First-principles data

compound & symmetry & theory & remark & ΔEf [eV per atom] \\
\hline
TiNiAg & I4mm, no. 107 & LAK & doubtful: it includes the strain energy of another functional's geometry & 0.00 \\
NbPt3 & I4/mmm & LAK & doubtful: it includes the strain energy of another functional's geometry & -0.68 \\
Rb2KPdF6 & I4/m & DFT-LDA & doubtful: it includes the strain energy of another functional's geometry & -2.38 \\
Zn4SSeTe2 & I-42m & AM05 & - & -0.52 \\
ordered Hf1.5Ti0.5BiP & P3m1, no. 156 & DFT (r2SCAN) & - & -0.90 \\
ordered In0.5Ga0.5As0.75P0.25 & C2, no. 5 & DFT-LDA & - & -0.27 \\
Zr2S3Te & Pmn21 & r2SCAN+rVV10 & - & -1.65 \\
K2CdTe2 & Ibam, no. 72 & PET-MAD-S 1.6 (machine-learned potential) & - & -1.08 \\
ordered CaSi0.5Ge0.5O3 & Pmc2_1, no. 26 & MACE-MPA-0 (machine-learned potential) & - & -2.75 \\
ZrTa3Ge2 & Fmm2, no. 42 & PET-OMat-S (machine-learned potential) & - & -0.38 \\
MgGaTlSe2Te2 & C2, no. 5 & DFT (r2SCAN) & - & -0.62 \\
Y2TiAl9 & P-3m1, no. 164 & rSCAN & doubtful: it includes the strain energy of another functional's geometry & -0.43 \\
ordered Cs0.5Rb0.5LiMgO2 & Cm, no. 8 & MACE-MPA-0+D3(BJ) (machine-learned potential) & - & -2.12 \\
Hg2SnGeAs2P2 & C2 & vdW-DF-cx & doubtful: it includes the strain energy of another functional's geometry & 0.07 \\
Cd2SiSeS3 & P1, no. 1 & DFT (r2SCAN) & - & -0.76 \\
Mg5S3Te2 & Imm2 & DFT (PBEsol) & - & -1.15 \\